Simulation summary

## hafnium niobium titanium carbide (HfNb₂TiC₄) (P2/m, no. 10)
vdW-DF results
E_f: -0.86 eV/atom

## Pb2 S1 Se1 (C2/m, no. 12)
MACE-MPA-0 (machine-learned potential) results
E_f: -0.56 eV/atom